First-principles data

According to hybrid DFT (HSE06), K on Zn's site in wurtzite ZnO in P63mc (charge 0, spin 1/2, about Cs symmetry, nucleus: Zn with 4 O at 1.96 to 1.99 Å, 3.34 Å from the atom with the most spin, mean of 2 alike) (remark: the sign means little, as η is near 1) has a quadrupole coupling eQVzz/h of ⁶⁷Zn of 4.40 MHz and a field-gradient asymmetry η of 0.98.